crystal & symmetry & case & functional & result \\
\hline
Al2TaC3 & P-3m1, #164 & -1% isotropic strain within the (10-10) plane & HSE06 & theoretical band gap 0.0 eV \\
PdAl2 & Fm-3m, #225 & - & PBEsol & incompressibility 121 GPa \\